Simulation summary

1. Co12Cu5MgO24 in No. 119: r²SCAN+U (remark: the magnetic order is undecided) magnetization M 0.02 μ_B/atom
2. Mo5NiP2 in No. 140: r²SCAN+rVV10 magnetization M 0.00 μ_B/atom
3. Cu3GaO6 in No. 146: r²SCAN+rVV10 magnetization M 0.20 μ_B/atom
4. CaMnO4Se in No. 2: r²SCAN+U magnetization M 0.00 μ_B/atom
5. Co3MnSe4 in No. 164: r²SCAN+rVV10 magnetization M 0.00 μ_B/atom
6. Cu3LaO6 in No. 157: DFT-r2SCAN magnetization M 0.00 μ_B/atom
7. MnTiN2 in P3m1: DFT-r2SCAN magnetization M 0.00 μ_B/atom
8. Ge5SSe4 in No. 63: r²SCAN+rVV10 magnetization M 0.00 μ_B/atom